[HSE] N on Si's site with added H near the interface of Si2N2O on Si(001), 3.9 Å into the Si from interface 1 (remark: one site in one model; an unsure charge correction; not checked against measurements): energy gained on binding H from an interstitial site 8.4 Å deep in the Si (positive if bound), with EF at the Si valence-band maximum = 3.53 eV, binding energy EB (reference: H interstitial 8.4 Å into the Si, EF = (EC + EV)/2 in Si, positive means bound) = 3.39 eV